{"compound": "BiSnBa2As", "space_group": "P21/m", "system": "119Sn Mössbauer spectrum", "method": "r2SCAN+rVV10", "isomer shift against CaSnO3 or SnO2 (Sn) [mm/s]": 2.29, "quadrupole splitting (Sn) [mm/s]": 1.09, "field gradient Vzz (Sn) [×10²¹ V/m²]": -12.6, "field gradient's asymmetry (Sn)": 0.51}